Calculated properties

Q: What does r2SCAN+rVV10 give for an F atom (bonded to C; one of 3 alike) of intact adsorbed CF3I on bare Cu(111) (coverage 1.14 per nm²)?
A: The bonded F–C distance is 1.33 Å and the height relative to the topmost heavy atom of the surface before adsorption is 4.9 Å.